Within GGA-PBEsol, ZnCdS2 [P3m1] is found to have an εs of 9.4. Within GGA-PBEsol, CdZn2Mg3O6 [P31m] (remark: doubtful) is found to have an εs of 8.0. In the lab, unstrained SiO2 (cristobalite, P41212) shows a static permittivity of 3.81 (ceramic, microwave frequency). low cristobalite (SiO2) (-1% biaxial strain parallel to (100)) was studied in GGA-PBEsol, where its εs equals 4.1. Ag2InScO4 [P-3m1] was studied in GGA-PBEsol, where its εs equals 11.3. Within GGA-PBEsol, TaAlBa2O6 [P4/mmm] (remark: doubtful) is found to have an εs of 37.1. ScCuS2 [P3m1] (-2.4% uniaxial strain along [0001], other dimensions held) was studied in GGA-PBEsol, where its εs equals 19.2. Within GGA-PBEsol, Al2GaInN4 [P-42m] (+4.5% [110]/[001] shear strain) is found to have an εs of 10.2. ZrHfN2F2 [P-4m2] (+1% axial strain in the [110] direction) was studied in GGA-PBEsol, where its εs equals 32.5. Within GGA-PBEsol, SnHfZn2O6 [R3] is found to have an εs of 22.5. Within GGA-PBEsol, AlGaIn2O6 [P-6m2] is found to have an εs of 11.4. Experiment gives unstrained HfSe2 (CdI2 type, P-3m1) a static permittivity of 38.2 (in the basal plane, 298 K, from oscillator fit to reflectance, infrared reflectance). HfSe2 [P2_1/c] (+2% biaxial strain parallel to (100)) was studied in r2SCAN meta-GGA (remark: doubtful), where its εs equals 23.2. In the lab, unstrained BN (phase not stated) shows a static permittivity of 4.2 (ceramic, 298 K). w-BN [P63mc] (-3% uniaxial strain along [11-20]) was studied in GGA-PBEsol, where its εs equals 6.7. Within GGA-PBE, ScInCu2O4 [P-3m1] (remark: doubtful) is found to have an εs of 11.9. Within DFT-LDA, anti-Ruddlesden-Popper Ca4P2O (remark: doubtful) is found to have an εs of 28.3. Within GGA-PBEsol, Al4ZnMgTe8 [F-43m] (remark: doubtful) is found to have an εs of 15.4. cubic BAs [F-43m] was studied in GGA-PBEsol, where its εs equals 10.0.